We ran HSE06 on r2SCAN+rVV10 geometries on a slab model of the orthorhombic Pca21 Hf$_{0.5}$Zr$_{0.5}$O$_{2}$ (010) surface (free-standing, 6 cation layers) ([001] polar axis, Hf and Zr on alternating atomic planes, pristine surfaces) (remark: not checked against measurements) and found that its specific surface energy (mean of both faces) is 1.8 J/m^2, its excess energy over the monoclinic bulk crystal (space group P21/c) is 571.8 meV per cation, its energy of the parent bulk crystal relative to the bulk monoclinic (P21/c) phase is 66.5 meV per cation and its absolute difference in E$_{vac}$ between the top and bottom surfaces is 0.00 eV. When a free-standing (100) film of 6 cation layers cut from brookite (Pbca) TiO2 (indexed on a 9.2 × 5.4 × 5.1 Å cell, with 1 × (O replaced by 2 F) on each face per 28 Å² cell) is calculated with r2SCAN on r2SCAN+rVV10 geometries (remark: not checked against measurements), the specific surface energy (mean of both faces, relative to the crystal and free HF and H2O at 0 K) is 0.1 J/m^2, the oxygen-to-fluorine substitution energy of the bare film per O replaced by 2 F (reactant HF, byproduct H$_{2}$O, negative if favorable) is -1.795 eV and the absolute difference in E$_{vac}$ between the top and bottom surfaces is 0.00 eV. We ran one-shot HSE06 on r2SCAN+rVV10 orbitals and geometries on a free-standing (100) film of 10 cation layers cut from tetragonal (P42/nmc) HfO2 (indexed on a 3.6 × 3.6 × 5.2 Å cell, bare) (remark: not checked against measurements; it may have no barrier to the lower form; only metastable) and found that its specific surface energy (mean of both faces) is 1.6 J/m^2 and its excess energy over the monoclinic bulk crystal (space group P21/c) is 519.2 meV per cation. We ran r2SCAN+rVV10 on a free-standing (110) film of 5 cation layers cut from zinc blende (F-43m) AlN (4.4 x 4.4 x 4.4 Å reference cell for hkl, uncovered surfaces) (remark: not checked against measurements) and found that its specific surface energy (mean of both faces) is 2.7 J/m^2, its energy difference ΔE relative to the bulk P63mc wurtzite polymorph is 971.3 meV per cation, its energy of the crystal that it was cut from relative to the bulk wurtzite (P63mc) phase is 47.6 meV per cation and its absolute difference in E$_{vac}$ between the top and bottom surfaces is 0.00 eV. We ran LDA on r2SCAN+rVV10 geometries on a free-standing (110) slab of tetragonal (P42/nmc) ZrO$_{2}$ with 6 cation layers (3.6 x 3.6 x 5.2 Å reference cell for hkl, uncovered surfaces) (remark: not checked against measurements; it may have no barrier to the lower form; only metastable) and found that its specific surface energy (mean of both faces) is 2.2 J/m^2, its excess energy over the monoclinic bulk crystal (space group P21/c) is 647.0 meV per cation and its absolute difference in E$_{vac}$ between the top and bottom surfaces is 0.01 eV. We ran r2SCAN+rVV10 on a free-standing (11-20) film of 10 cation layers cut from wurtzite (P63mc) GaN (at +2% biaxial strain, bare) (remark: not checked against measurements) and found that its specific surface energy (mean of both faces, relative to the equally strained crystal) is 2.1 J/m^2, its energy relative to the bulk wurtzite (P63mc) phase without strain is 408.2 meV per cation, its energy of the equally strained crystal that it was cut from relative to the bulk wurtzite (P63mc) phase without strain is 24.5 meV per cation and its absolute difference in E$_{vac}$ between the top and bottom surfaces is 0.00 eV. We ran RPBE//rev-vdW-DF2 on a (011)-oriented orthorhombic Rh$_{2}$Si surface (Pnma) (outer planes as cut: Si2/Si2/Rh2/Rh2 at depths of 0.0/1.0/1.1/2.1 Å, axes: 5.5 × 3.9 × 7.4 Å) (remark: not checked against measurements) and found that its specific surface energy (at mid-range chemical potentials) is 2.0 J/m^2. We ran RPBE on rescaled PBEsol geometries on the (210) facet of cubic RuAl (ruthenium aluminide) (Pm$\bar{3}$m) (unreconstructed stepped surface with (110) terraces, edge termination ranked second in stability by PBEsol at midpoint chemical potentials, minimum coordination number 8 (on Ru), Al-deficient by 0.5 atoms per period vs. bulk and terraces) (remark: not checked against measurements) and found that its specific surface energy (chemical potentials midway between the pure elements' limits) is 2.9 J/m^2. We ran rev-vdW-DF2 on the (10-10) surface of TaSi2 (P6422) (outer planes as cut: Si/Si2/Ta/Si2 at depths of 0.0/0.7/1.3/2.0 Å) (remark: not checked against measurements) and found that its specific surface energy (at mid-range chemical potentials) is 2.3 J/m^2, its specific surface energy (Si-poor limit) is 2.5 J/m^2 and its specific surface energy (Si-rich limit) is 2.2 J/m^2. When a free-standing wurtzite (P6_3mc) ZnO(10$\bar{1}$0) slab with 6 cation layers (2×1 slab, coverage of 5 H$_{2}$O per 34 Å² on each face) is calculated with r2SCAN+rVV10 (remark: this method missed its lab check), the specific surface energy (mean of both faces, relative to the crystal and free H2O at 0 K) is -1.2 J/m^2 and the adsorption energy per H$_{2}$O relative to the bare film (negative if favorable) is -1.037 eV. We ran PBEsol on the (113) facet of CoSi$_{2}$ (cobalt disilicide) (CaF2 type, unreconstructed, vicinal of (111), intact Si-Co-Si terrace layer, 2nd lowest-energy edge (PBEsol, midpoint μ), min. CN = 5 at Si, stoichiometric) (remark: not checked against measurements) and found that its specific surface energy is 2.4 J/m^2. When the (10$\bar{1}$0) facet of hexagonal Pd$_{2}$Si (palladium silicide) (P$\bar{6}$2m) (outer planes as cut: Pd/Pd2Si/Pd/Si at depths of 0.0/1.5/3.0/3.4 Å) is calculated with rev-vdW-DF2 (remark: not checked against measurements), the specific surface energy (at mid-range chemical potentials) is 1.9 J/m^2, the specific surface energy (Si-poor limit) is 1.7 J/m^2 and the specific surface energy (Si-rich limit) is 2.1 J/m^2. When a substrate-free SnO$_{2}$ film (tetragonal rutile, P42/mnm) with (101) orientation and 6 layers of cations (bare slab, in-plane cell relaxed, areas from the unrelaxed cell) is calculated with r2SCAN+rVV10 (remark: not checked against measurements), the specific surface energy (mean of both faces) is 1.9 J/m^2, the energy with the rutile-structured bulk (P42/mnm) taken as zero is 536.1 meV per cation and the absolute difference in E$_{vac}$ between the top and bottom surfaces is 0.00 eV. When a self-standing CeO$_{2}$(111) film of 5 cationic layers derived from the bulk Fm-3m fluorite structure (51 Å² surface cell, 1 NH$_{3}$ added to each of the top and bottom faces) is calculated with PBEsol on r2SCAN+rVV10 geometries (remark: not checked against measurements), the specific surface energy (mean of both faces, relative to the crystal and free NH3 at 0 K) is 0.6 J/m^2, the energy relative to the bulk cubic (fluorite, Fm-3m) phase and free NH3 at 0 K is 204.2 meV per cation and the adsorption energy per NH$_{3}$ relative to the bare film (negative if favorable) is -0.590 eV. We ran rev-vdW-DF2 on the (100) surface of NiSi (Pnma) (outer planes as cut: Ni/Ni/Si/Si at depths of 0.0/0.1/1.0/1.7 Å, axes: 5.2 × 3.4 × 5.6 Å) (remark: not checked against measurements) and found that its specific surface energy (at mid-range chemical potentials) is 2.8 J/m^2, its specific surface energy (Si-poor limit) is 2.6 J/m^2 and its specific surface energy (Si-rich limit) is 2.9 J/m^2. We ran r2SCAN+rVV10 on a free-standing α-Al$_{2}$O$_{3}$(01$\bar{1}$2) slab (corundum, R$\bar{3}$c) with 8 cation layers (top and bottom surfaces each with 1 O swapped for as many NH per 24 Å², Miller indices of the 4.8 × 4.8 × 13.0 Å cell) (remark: not checked against measurements) and found that its specific surface energy (mean of both faces, relative to the crystal and free NH3 and H2O at 0 K) is 3.0 J/m^2, its energy relative to the bulk α (corundum, R-3c) phase and free NH3 and H2O at 0 K is 564.9 meV per cation and its formation energy per NH replacing one O of the pristine slab, using NH$_{3}$ and producing H$_{2}$O (negative if favorable) is 1.201 eV. We ran LDA on rescaled PBEsol geometries on the (354) facet of cubic Ir (iridium) (Fm$\bar{3}$m) (unreconstructed (111) vicinal) (remark: not checked against measurements) and found that its specific surface energy is 3.2 J/m^2. We ran r2SCAN on r2SCAN+rVV10 geometries on an unsupported ($\bar{2}$01) thin film of β-phase (C2/m) Ga$_{2}$O$_{3}$ with a thickness of 6 cation layers (indexed using lattice parameters 12.2, 3.0 and 5.8 Å, 2×1 simulation cell, 6 H$_{2}$O per 45 Å² added to each of the two surfaces) (remark: the same calculation in r2SCAN+rVV10 missed its lab check) and found that its specific surface energy (mean of both faces, relative to the crystal and free H2O at 0 K) is -1.1 J/m^2 and its adsorption energy per H$_{2}$O relative to the bare film (negative if favorable) is -1.036 eV. When the (111) facet of cubic NiAl (nickel monoaluminide) (Pm$\bar{3}$m) (outer planes as cut: Al/Ni/Al/Ni at depths of 0.0/0.8/1.7/2.5 Å) is calculated with optB88-vdW//rev-vdW-DF2 (remark: not checked against measurements), the specific surface energy (at mid-range chemical potentials) is 1.9 J/m^2. We ran r2SCAN+rVV10//rev-vdW-DF2 on the (210) surface of RuSi (Pm-3m) (outer planes as cut: Si/Ru/Si/Ru at depths of 0.0/0.7/1.3/2.0 Å) (remark: not checked against measurements) and found that its specific surface energy (at mid-range chemical potentials) is 2.5 J/m^2. We ran RPBE//rev-vdW-DF2 on the (130) surface of ScSi (Cmcm) (outer planes as cut: Si/Si/Sc/Sc at depths of 0.0/1.3/1.7/2.1 Å, axes: 4.0 × 9.9 × 3.7 Å) (remark: not checked against measurements) and found that its specific surface energy (at mid-range chemical potentials) is 2.2 J/m^2. We ran optB88-vdW//rev-vdW-DF2 on the (101) facet of tetragonal Al$_{3}$Ti (titanium trialuminide) (I4/mmm) (outer planes as cut: Al/Al/Ti/Al at depths of 0.0/0.9/1.8/2.6 Å, axes: 3.8 × 3.8 × 8.6 Å) (remark: not checked against measurements) and found that its specific surface energy (at mid-range chemical potentials) is 1.6 J/m^2. When free-standing rs-MgO(100) (bulk space group Fm-3m, thickness of 4 cation layers) (without adsorbed species) is calculated with r2SCAN+rVV10 (remark: not checked against measurements), the specific surface energy (mean of both faces) is 1.3 J/m^2, the energy relative to the bulk rock salt (Fm-3m) phase is 349.8 meV per cation and the absolute difference in E$_{vac}$ between the top and bottom surfaces is 0.00 eV.